Crystal & Space group & expt. & Functional & Result \\
\hline
tetragonal BaI$_2$ & P4$_2$/mnm & BaI2 (Pnma): density 5.1 g/cm³ (298 K), cohesive energy 3.55 eV per atom (heats of formation) & DFT (r2SCAN) & mass per unit volume 3.80 g/cc; formation energy ΔE$_{cp}$ relative to the most competing phases 65 meV atom⁻¹; E$_{coh}$ per atom 3.54 eV per atom \\
tetragonal Y$_2$IrAuBi$_2$ & P-4m2 & - & r2SCAN+D4 & mass per unit volume 10.78 g/cc; formation energy ΔE$_{cp}$ relative to the most competing phases -23 meV atom⁻¹; electronic density of states at the Fermi level N(E$_F$) 0.02 per eV per atom \\